Calculated properties

diamond cubic Si [Fd-3m], B on Si's site next to interstitial Cr, charge +1, Cs but nearly C3v symmetry / DFT-r2SCAN / mean bond length d_B–Si from the defect B to its 3 nearest Si atoms (64-atom host supercell, 1×1×1 k-mesh) 2.132 Å / total magnetic moment (spin contribution) 4 μ_B